YScO2S in P21/m | r2SCAN shifted to the HSE06 gap | principal refractive index at 589 nm (11° from a): 2.17 | n_b(589 nm): 2.19 | refractive index at 12° from [001] at a wavelength of 589 nm: 2.30
Ti2TaGe in P4/mmm | r²SCAN | bare plasma frequency ω_pl: 3.76 eV | root-mean-square Fermi velocity: 3.30 ×10⁵ m/s | resistivity–mean free path product (ρλ): 12.5 ×10⁻¹⁶ Ω m² | ω_p,min: 3.42 eV | largest principal plasma frequency: 3.91 eV | ρ_0λ along the best axis: 11.5 ×10⁻¹⁶ Ω m²
CaZr2F10 in C2/c | r²SCAN | E(VB) − E(VB−1): 0.00 eV
Ni3Cu2Si2 in R-3m | r²SCAN | formation energy per atom: -0.30 eV per atom